| compound | symmetry | case | functional | remark | result |
|---|---|---|---|---|---|
| Mg7Sn | Fm-3m, cubic | - | PET-MAD-S 1.6 (machine-learned potential) | - | formation energy -0.05 eV per atom |
| BaCl4 | P-1 | - | PBEsol | - | lowest optical phonon at the zone centre (negative if imaginary) 45.93 cm⁻¹; mean electronic relative permittivity 4.142; long-wavelength refractive index (mean over directions) 2.035 |
| VRu | P4/mmm, tetragonal | - | r2SCAN | doubtful; without LO-TO splitting | highest zone-center phonon 66 cm⁻¹ |
| AuCuIn2Te4 | I-42m | on the lattice of AgCuIn2Te4 | TM | - | calculated band gap 0.00 eV |
| Zr2PtPd | Cmmm | on the lattice of Ti2PtPd | HSE06 | - | calculated band gap 0.00 eV |
| B2NP | P3m1, trigonal | under 16 GPa pressure | SCAN | - | volume 8.2 Å³ per atom |
| Sr2PtO4 | Cmmm, orthorhombic | - | r2SCAN+D3(BJ)-ATM | - | static dielectric constant 10.2 |
| TiNiCo5 | P4/mmm, tetragonal | - | BEEF-vdW | - | formation energy 0.16 eV per atom |
| zircon-type ScVO4 | - | - | PBEsol | - | static dielectric constant 17.9 |
| HfMoCu | P4/nmm, tetragonal | - | AM05 | - | formation energy -0.15 eV per atom |
| SrPdTe | P-6m2, hexagonal | - | PBEsol | - | bulk modulus 61 GPa |
| alpha-AgAlO2 | - | +1.6% equibiaxial strain in (0001) | HSE06 | - | calculated smallest direct gap 4.226 eV |
| TaPtGe | P2_1/m, monoclinic | using the VPtGe cell parameters | PBEsol | - | density of states within about 0.2 eV of the Fermi level 0.335 states/eV per atom |
| ordered Hf0.5Ti0.5Ge2 | Amm2, orthorhombic | +2.4% equibiaxial strain in (001) | PBEsol | - | density of states within about 0.2 eV of the Fermi level 0.361 states/eV per atom; energy relative to the unstrained cell 13.99 meV/atom; mean in-plane stress, positive in tension 5.362 GPa |
| Bi4SOSe2Cl4 | Cm | - | LDA | - | formation energy -0.77 eV per atom |
| GeSiC | P3m1, trigonal | under 9 GPa pressure | r2SCAN+SOC | - | volume 13.2 Å³ per atom |
| YSi2 | P6/mmm, hexagonal | +3.6% [1-100] uniaxial strain, lateral dimensions fixed | r2SCAN | - | density of states within about 0.2 eV of the Fermi level 0.544 states/eV per atom; mean Fermi velocity 7.283 10⁵ m/s; uniaxial stress, positive in tension 3.375 GPa |
| calcite-type ScBO3 | - | - | B3LYP | - | calculated band gap 6.57 eV |
| B1 BeTe | - | - | MS1 | - | formation energy 0.11 eV per atom |
| RuCuZn2 | Fm-3m, cubic | - | WC | - | density of states within about 0.2 eV of the Fermi level 0.298 states/eV per atom; mean Fermi velocity 6.233 10⁵ m/s |
| W2SnS5Te | Cm, monoclinic | - | LDA | doubtful: it includes the strain energy of another functional's geometry | formation energy -0.52 eV per atom |
| Pt2InZn | Pmmm | - | SCAN | - | density of states within about 0.2 eV of the Fermi level 0.203 states/eV per atom |
| HgPb2I2Cl2 | Cm, monoclinic | - | r2SCAN | doubtful: two programs disagree under PBEsol | lattice constant a 16.65 Å |
| CuPSe | Pmn2_1, orthorhombic | - | vdW-DF2 | - | density of states within about 0.2 eV of the Fermi level 0.416 states/eV per atom |
| MnFeZn4 | P4/mmm, tetragonal | - | HSE06 | doubtful | lowest optical phonon at the zone centre (negative if imaginary) 78.85 cm⁻¹ |
| LaInF4 | C2/c, monoclinic | - | HSE06 | without LO-TO splitting | highest zone-center phonon 493 cm⁻¹ |
| SrZn2GaGe | I4mm, tetragonal | - | HSE06 | without LO-TO splitting | highest zone-center phonon 219 cm⁻¹ |
| Zn3STe2 | P-3m1, trigonal | - | r2SCAN | - | formation energy -0.32 eV per atom |
| TaNb2TiN4 | P3m1 | - | r2SCAN | - | resistivity from phonons at 300 K (in the basal plane) 38.63 μΩ cm; resistivity from phonons at 300 K (along c) 298.0 μΩ cm; electron-phonon coupling constant λ 0.442; electrons' mean free path at 300 K 8.082 nm |
| Ba2AuAs | Fm-3m | - | HISS+SOC | - | volume 31.8 Å³ per atom |
| C9Si | R3m, rhombohedral | - | PET-OMat-S (machine-learned potential) | - | volume 6.6 Å³ per atom |
| BaCuSn | P6_3/mmc, hexagonal | - | LDA | - | volume 27.9 Å³ per atom |